Simulation summary

crystal, case, functional, remark, "energy of reactive adsorption from the gas phase, negative for exothermic adsorption [eV]"
"acetylacetone (enol) adsorbed on bare Si(100), with buckled dimers (p(2×2))", "coverage 0.85 per nm², reacted: split into C5H7O (on Si) and OH (on Si), 1 C-O bond opened", rev-vdW-DF2//r2SCAN+rVV10, the same calculation in r2SCAN+rVV10 missed its lab check; other products may be lower, -3.20